Formula & Symmetry & Case & Method & Remark & Result \\
\hline
Cu2ZrGeS4 & Pm & element: Cu, temperature: 600, vacancies: 0 & PET-MAD corrected by r2SCAN, by classical dynamics & an upper limit & log D$_{tr}$ (or upper bound) for Cu in the ideal lattice at T = 600 K -7.05 log₁₀ of cm²/s; log₁₀ Cu-ion conductivity (or upper bound) of the defect-free crystal at 600 K from MD with a DFT-corrected potential -2.25 S/cm \\
TlCuSc$_2$Se$_4$ & R3m, rhombohedral & element: Cu, temperature: 600, vacancies: 0 & PET-MAD corrected by r2SCAN, by classical dynamics & - & log D$_{tr}$ (or upper bound) for Cu in the ideal lattice at T = 600 K -5.62 log₁₀ of cm²/s; log₁₀ Cu-ion conductivity (or upper bound) of the defect-free crystal at 600 K from MD with a DFT-corrected potential -1.22 S/cm; activation energy of copper self-diffusion in the defect-free crystal from molecular dynamics with a DFT-corrected interatomic potential 0.29 eV \\